Simulation summary

trigonal PbSbAsO₆ in P3̄1c by GGA-PBEsol (remark: doubtful: the cell and its end members may not have kept one structure) -> enthalpy of mixing ΔH_mix from the P3̄1m end members PbAs₂O₆ and PbSb₂O₆ 11.56 meV/atom
Pb2SbAs3O12 in P312 by SevenNet-l3i5 (machine-learned potential) (remark: doubtful: the cell and its end members may not have kept one structure) -> enthalpy of mixing ΔH_mix from the P3̄1m end members PbAs₂O₆ and PbSb₂O₆ 15.99 meV/atom